Calculated properties

Q: What does PBEsol on r2SCAN geometries give for Rh interstitial in a-Nb2O5 (midgap Fermi level) (remark: not checked against measurements; a learned potential made the glass)?
A: The most stable charge state is 3 e.

Q: What does HSE06 give for the C_O–Fe_Ga complex in beta-Ga2O3 (No. 12) (charge +1, spin 2, on the Ga site with 6 O at a mean 2.00 Å and the O site with 3 Ga at a mean 1.87 Å, about Cs symmetry, nucleus: Ga with 4 O at 1.83 to 1.86 Å, 3.35 Å from the atom with the most spin, mean of 2 alike) (remark: may be spin-contaminated)?
A: The quadrupole coupling eQVzz/h of ⁶⁹Ga is 16.9 MHz, the field-gradient asymmetry η is 0.43, the net spin on the atom (in its Voronoi cell) is 0.006 electrons, the net s spin on the atom (in its PAW sphere) is 0.002 electrons, the net p spin on the atom (in its PAW sphere) is 0.003 electrons and the net d spin on the atom (in its PAW sphere) is 0.002 electrons.

Task: estimate the PBEsol result for Pt_4/θ-TaN(0001):NH (1 ML, on the next N sites) (minimum-energy piled-up or vertical arrangement) (remark: an idealized termination).
Answer: shortest Pt-Pt distance within the cluster 2.52 Å, shortest distance to a surface N atom 2.10 Å, net Bader charge on the cluster 0.06 e, net Hirshfeld spin moment on the cluster 0.8 μB and adhesion energy against the free cluster frozen in this shape (positive if bound) 3.22 eV

Task: estimate the harmonic transition-state theory on r2SCAN+rVV10//rev-vdW-DF2 result for the reaction NH* + O* → OH* + N* on Si/Ti-terminated Ti5Si3(0001) (remark: the same calculation in rev-vdW-DF2 missed its lab check on barriers; run without spin, with rev-vdW-DF2's change with spin added; the program warned about an electronic state; an adsorbed atom has sunk below the surface; a much lower path may exist).
Answer: log10 of the forward rate constant in s⁻¹ (200 °C, per site at unit coverages) -23.8, log10 of the forward rate constant in s⁻¹ (300 °C, per site at unit coverages) -17.4, log10 of the forward rate constant in s⁻¹ (400 °C, per site at unit coverages) -12.9 and log10 of the backward rate constant in s⁻¹ (300 °C, per site at unit coverages) -19.9